Calculated properties

Task: estimate the HISS result for the (001) face of Sc1 Ti3 (Pmmn) (slab thickness = 15.7 Å).
Answer: density of states within about 0.2 eV of the Fermi level 0.687 states/eV per atom

Task: estimate the r²SCAN result for Ca1 Cd1 O6 Te1 Zn1 (R3).
Answer: volume 12 Å³ per atom

Q: What does r²SCAN give for As substituting for S in LiLuS2 (R-3m) (1 in 14)?
A: The lattice constant a is 3.849 Å, the lattice constant c is 18.32 Å, the mean distance from the doped site to its 6 nearest neighbours is 2.779 Å and the change in volume per atom is 1.008 %.

Q: What does r²SCAN give for Pd3 V1 (Pm-3m) (remark: not the ground state)?
A: The lattice constant a is 3.882 Å.

Task: estimate the PBEsol+D3(BJ) result for the (001) face of F6 Sn1 Sr1 (Fm-3m) (slab thickness = 4.4 Å).
Answer: calculated band gap 5.2 eV

Task: estimate the r²SCAN result for a substitutional O impurity at the N site (site 1 of 2) in C1 N2 Ta3 (P-6m2) (1 out of 16).
Answer: lattice constant a 2.970 Å, lattice constant c 17.29 Å, mean distance from the doped site to its 6 nearest neighbours 2.277 Å and change in volume per atom 0.084 %

Q: What does MACE-MPA-0 (machine-learned potential) give for Ir1 V9 (C2/m)?
A: The volume is 13 Å³ per atom.

Q: What does GGA-PBEsol give for a substitutional As impurity at the Sn site in Ag2 Hg1 La4 Sn1 (Pmmm) (1 out of 4)?
A: The substitution energy is -0.9 eV.